Simulation summary

| Crystal | Symmetry | Case | Method | Remark | Result |
|---|---|---|---|---|---|
| BaCu2Se2 | Pnma | (001) surface, 21.3 Å film | HSE12s | doubtful: it includes the strain energy of another functional's geometry | E_surf 0.68 J m⁻² |
| In2PAs | Pca21, no. 29 | - | r2SCAN | - | a-axis length 7.348 Å; length of lattice vector b 7.355 Å; c-axis length 7.339 Å; D_calc 5.619 g/cm3; mean nearest-neighbour (NN) spacing 2.572 Å; smallest interatomic separation 2.538 Å |
| Co3C2Se2O10 | C2/m, no. 12 | iridium dopant on a cobalt site (site 1 of 2), 1/6 substitution | vdW-DF2 | - | total spin moment per cell 14 μ_B; highest spin moment of any atom 2.499 μ_B |
| PdBaO3 | C2/m, no. 12 | - | HSE06 | - | a-axis length 10.06 Å; length of lattice vector b 5.707 Å; c-axis length 5.298 Å; D_calc 6.493 g/cm3; mean nearest-neighbour (NN) spacing 2.138 Å; conventional unit cell angle β 101.1 ° |
| BaLaGeSn | Amm2 | - | HSE03 | - | density of states N(E) averaged over approximately EF ± 0.4 eV 0.677 states/eV per atom |
| Al4GaP4As(010) slab | Cm, no. 8 | 5.8 Å thick layer | r²SCAN+D4 | doubtful: it includes the strain energy of another functional's geometry | E_surf 1.15 J m⁻² |
| tantalum(V) oxide (Ta2O5) | Cmmm, no. 65 | sodium dopant on a tantalum site, 1/8 substitution | r2SCAN | doubtful | calculated ε(lowest unoccupied) − ε(highest occupied) 0.176 eV |
| Al4PAsSb2(11-20) slab | P3m1, no. 156 | 4.1 Å thick layer | HSE06 | - | calculated minimum direct band gap 2.518 eV |
| Al2MgSe4 | P-42m, no. 111 | indium dopant on an aluminum site, 1/8 substitution | HSE06 | - | energy of substitution 0.83 eV |
| Hf2CSb | P63/mmc | (11-20) surface, 6.8 Å film | BEEF-vdW | - | density of states N(E) averaged over approximately EF ± 0.2 eV 0.504 states/eV per atom |
| La6Ge2AsTe3 | P-1 | neutral La vacancy (next to 1 As, 2 Ge and 3 Te), 36-atom cell | HSE06 | - | density of states N(E) averaged over approximately EF ± 0.4 eV 0.197 states/eV per atom |
| Co4AsSb3 | Pmm2 | Bi substituting for As, 1 in 4 | PBEsol | - | density of states N(E) averaged over approximately EF ± 0.4 eV 0.719 states/eV per atom |
| Mg2B(11-20) slab | P-3m1, no. 164 | 9.4 Å thick layer | PBEsol | - | E_surf 1.26 J m⁻² |
| Au5Ta | - | slab cut parallel to the (10-10) plane, approximately 13 Å in thickness, {11-20}-oriented with respect to the parent hexagonal axes | LDA | - | WF 5.39 eV |
| tungsten telluride (WTe2) | P-6m2, no. 187 | ultrathin sheet, number of layers: 3 | rVV10 | - | cleaving energy 0.48 J m⁻² |
| GaPtCa | P-6m2, no. 187 | neutral boron interstitial, simulation box of 36 atoms | optPBE-vdW | - | density of states N(E) averaged over approximately EF ± 0.4 eV 0.544 states/eV per atom |
| SrBaSiO4 | P21/m, no. 11 | neutral vacant strontium site, simulation box of 28 atoms | r2SCAN | - | average outward displacement of the defect's nearest neighbors 0.167 Å; maximum host-atom displacement Δr_max 0.517 Å |
| NiHf2Si2 | P4/mbm, no. 127 | - | PET-OMat-S (machine-learned potential) | - | lowest zone-centre optic mode frequency (negative when imaginary) 69.98 1/cm |
| Zn5CdSe3Te3 | Cm, no. 8 | lithium dopant on a zinc site (site 3 of 5), 1/15 substitution | HSE06 | - | calculated largest spacing between adjacent energy levels near the Fermi level 1.958 eV; calculated ε(lowest unoccupied) − ε(highest occupied) 0.000 eV |
| SnNiRhLaSb(100) slab | P4/nmm, no. 129 | 8.8 Å thick layer | PBEsol | - | E_surf 1.17 J m⁻² |
| SrIr2SnSb | P4/nmm | As substituting for Sn, 12.5% As | optB88-vdW | - | density of states N(E) averaged over approximately EF ± 0.4 eV 0.588 states/eV per atom |
| Nb2V3Fe | P63/mmc | (10-10) surface, 4.3 Å film | r2SCAN | - | density of states N(E) averaged over approximately EF ± 0.2 eV 1.069 states/eV per atom |
| Cd8S3Se5 | P3m1, no. 156 | arsenic dopant on a selenium site (site 2 of 5), 1/15 substitution | HSE06 | - | calculated ε(lowest unoccupied) − ε(highest occupied) 0.000 eV |
| Ir2Lu2O7 | Fd-3m, no. 227 | neutral lutetium on the iridium site, 44-site supercell, all Δμ = 0 relative to the elemental phases | PBEsol | - | formation enthalpy -6.15 eV |